Computed values

At the RPBE//rev-vdW-DF2 level, the elementary step Si₂H₆(ad) → SiH₃SiH₂(ad) + H(ad) on acac-modified Mo(110) (ligand density 2.3 nm⁻²) (1.75 nm² cell, acac: acetylacetonate) (remark: the layer has a lower arrangement that the search missed; further bonds break past the saddle) shows a transition-state energy relative to the gas-phase reactant of -0.11 eV. According to optB88-vdW//rev-vdW-DF2, the reaction Ir(EtCp)(cod)* → Ir(cod)* + (EtCp)* on Ir(211) precovered with 1.1 (EtCp) per nm² (1.82 nm² cell, cod: 1,5-cyclooctadiene) (remark: the same calculation in rev-vdW-DF2 missed its lab check on clean surfaces' barriers; the barrier may be far too high, as the path may not begin at the reactant's lowest pose; the layer rearranges into a higher form than its reference, and a lower one may exist; the search may have missed a lower arrangement of the layer; the path may rise further; any barrier to entering the layer is left out; only an estimate, as no saddle converged) has a transition-state energy relative to the gas-phase reactant of -0.71 eV. At the r2SCAN+rVV10//rev-vdW-DF2 level, the dissociation of adsorbed HCHO into adsorbed CH₂ and O on CH₃-precovered Ru(0001) (5.9 CH₃ per nm²) (in-plane cell area 1.02 nm²) (remark: the same calculation in rev-vdW-DF2 missed its lab check on clean surfaces' barriers; any barrier to entering the layer is left out) shows a transition-state energy relative to the gas-phase reactant of -0.31 eV. At the optB88-vdW//rev-vdW-DF2 level, the reaction Rh(C2H4)2(Cp)* → Rh(C2H4)(Cp)* + C2H4* on Rh(211) precovered with 11.2 H per nm² (in-plane cell area 1.78 nm²) (remark: the same calculation in rev-vdW-DF2 missed its lab check on clean surfaces' barriers; further bonds break past the saddle) shows a transition-state energy relative to the gas-phase reactant of -2.03 eV. According to optB88-vdW//rev-vdW-DF2, the reaction Pt(CH3)3(Cp)* → Pt(CH3)3* + (Cp)* on Si-terminated PtSi(011) (axes b < a < c) precovered with 17.7 Pt per nm² (in-plane cell area 1.58 nm²) (remark: the same calculation in rev-vdW-DF2 missed its lab check on clean surfaces' barriers; the barrier may be far too high, as the path may not begin at the reactant's lowest pose; the surface itself rearranges) has a transition-state energy relative to the gas-phase reactant of -1.59 eV. According to RPBE//rev-vdW-DF2, the dissociation of adsorbed SiCl₄ into adsorbed SiCl₃ and adsorbed Cl on the Si-terminated (011) surface of IrSi (b < a < c setting) precovered with 10.2 P per nm² (in-plane cell area 1.57 nm²) (remark: DFT didn't follow the whole path) has a transition-state energy relative to the gas-phase reactant of 1.37 eV. At the r2SCAN+rVV10//rev-vdW-DF2 level, the reaction MoO2Cl2* → MoOCl2* + O* on Si-terminated tetragonal MoSi2(112) precovered with 6.5 CH3 per nm² (1.24 nm² cell) (remark: the same calculation in rev-vdW-DF2 missed its lab check on clean surfaces' barriers; the layer has a lower arrangement that the search missed; the surface itself rearranges; the layer rearranges into a higher form than its reference, and a lower one may exist; may include a further rebuilding of the surface) shows a transition-state energy relative to the gas-phase reactant of -2.42 eV and a change in apparent activation energy relative to the clean surface, both measured from the gas phase of 0.66 eV. At the RPBE//rev-vdW-DF2 level, the reaction Si3H8* → SiH3SiH2SiH2* + H* on Si-terminated C54-TiSi2(111) precovered with 3.9 (Cp) per nm² (in-plane cell area 1.82 nm²) (remark: the layer has a lower arrangement that the search missed; the barrier may be too high, as the path starts above the reactants' lowest state; the barrier may be too low, as DFT didn't follow the whole path) shows a transition-state energy relative to the gas-phase reactant of 3.03 eV. At the RPBE//rev-vdW-DF2 level, the decomposition of surface-bound Ta(CH₃)₃Cl₂ to surface-bound Ta(CH₂)(CH₃)₂Cl₂ and H on Si-terminated TaSi₂(10-12) bearing an H precoverage of 13.8 per nm² (in-plane cell area 1.53 nm²) (remark: the surface itself rearranges) shows a transition-state energy relative to the gas-phase reactant of 2.65 eV. According to RPBE//rev-vdW-DF2, the reaction TiCpCl3* → Ti(cyclo[CCHCHCHCH])Cl3* + H* on Al-terminated Al3Ti(110) precovered with 2.9 CH3CH(CH2)CH3 per nm² (in-plane cell area 1.4 nm²) (remark: the layer rearranges into a higher form than its reference, and a lower one may exist; the search may have missed a lower arrangement of the layer; any barrier to entering the layer is left out) has a transition-state energy relative to the gas-phase reactant of 2.96 eV. According to RPBE//rev-vdW-DF2, the Ni(CO)₄* → Ni(CO)₃* + CO* step on a mixed Ni/Si-terminated NiSi(111) slab carrying 3.5 co-adsorbed CH₃ per nm² (in-plane cell area 1.16 nm²) (remark: the layer rearranges into a higher form than its reference, and a lower one may exist) has a transition-state energy relative to the gas-phase reactant of 1.57 eV. According to optB88-vdW//rev-vdW-DF2, the elementary step MoO₂Br₂* → MoOBr₂* + O* on the Si termination of Mo₃Si(110) at 17.7 nm⁻² Mo precoverage (in-plane cell area 1.35 nm²) (remark: the same calculation in rev-vdW-DF2 missed its lab check on clean surfaces' barriers; the barrier may be too high, as the path starts above the reactants' lowest state) has a transition-state energy relative to the gas-phase reactant of -7.02 eV. According to RPBE//rev-vdW-DF2, the reaction Ni(CH2CHCH2)2* → Ni(CH2CHCH2)* + CH2CHCH2* on Ni-terminated δ-Ni2Si(100) (axes b < a < c) precovered with 6.7 CH3 per nm² (in-plane cell area 1.05 nm²) (remark: the layer rearranges into a higher form than its reference, and a lower one may exist; DFT didn't follow the whole path) has a transition-state energy relative to the gas-phase reactant of 3.05 eV. According to RPBE//rev-vdW-DF2, the reaction Al(CH3CH(CH2)CH3)2(Me-amd)* → Al(CH3CH(CH2)CH3)2* + Me-amd* on Al/Cu-terminated θ-CuAl2(101) (Me-amd: N,N'-dimethylacetamidinate) has a transition-state energy relative to the gas-phase reactant of 0.59 eV. According to rev-vdW-DF2, the reaction Rh(CH2CHCH2)(CO)2* → Rh(CO)2* + CH2CHCH2* on Si-terminated MnP-type RhSi(011) (axes b < a < c) precovered with 12.6 H per nm² (in-plane cell area 1.58 nm²) (remark: this method missed its lab check on clean surfaces' barriers; the surface itself rearranges; the layer rearranges into a higher form than its reference, and a lower one may exist; only an estimate, as no saddle converged) has a transition-state energy relative to the gas-phase reactant of -1.17 eV and a change in apparent activation energy relative to the clean surface, both measured from the gas phase of 1.50 eV. According to optB88-vdW//rev-vdW-DF2, the reaction H2O* → OH* + H* on Al/Rh-terminated RhAl(110) precovered with 3.0 AlCl per nm² (1.01 nm² cell) (remark: the same calculation in rev-vdW-DF2 missed its lab check on clean surfaces' barriers; the search may have missed a lower arrangement of the layer; any barrier to entering the layer is left out) has a transition-state energy relative to the gas-phase reactant of -0.05 eV.